Ni2CuSn (Amm2, #38), at 3 GPa
functional: PBE
electronic DOS in a window of about ±0.2 eV centered on the Fermi energy: 0.616 states/eV per atom

CeCu2SiGe (I4mm)
functional: PBEsol
remark: doubtful
electronic DOS in a window of about ±0.2 eV centered on the Fermi energy: 1.054 states/eV per atom
spin polarization P close to the Fermi level: 40.34 %

Pt4AgCuIn2 (P4/mmm, #123), uniaxial strain ε = -1.5% along [110]
functional: PBEsol
electronic DOS in a window of about ±0.2 eV centered on the Fermi energy: 0.241 states/eV per atom

Zr2AgCu3 (P3m1, #156), lattice fixed to that of Ti2AgCu3
functional: PBEsol
electronic DOS in a window of about ±0.2 eV centered on the Fermi energy: 0.489 states/eV per atom

Fe2RuNi (R-3m, #166)
functional: PBEsol
electronic DOS in a window of about ±0.2 eV centered on the Fermi energy: 1.170 states/eV per atom
⟨v_F⟩: 2.923 10⁵ m/s
maximum site-projected spin moment: 2.164 μ_B

indium antimonide (Pmmn, #59), -3% strain along [010], no Poisson relaxation
functional: rSCAN
electronic DOS in a window of about ±0.2 eV centered on the Fermi energy: 0.383 states/eV per atom
⟨v_F⟩: 11.63 10⁵ m/s

WNbVSi6 (P2, #3)
functional: LDA
remark: doubtful: the k-mesh, or the interpolation on it, may be too coarse
electronic DOS in a window of about ±0.2 eV centered on the Fermi energy: 0.379 states/eV per atom

Ni7Ru (Fm-3m, #225)
functional: AM05
remark: doubtful
electronic DOS in a window of about ±0.2 eV centered on the Fermi energy: 1.813 states/eV per atom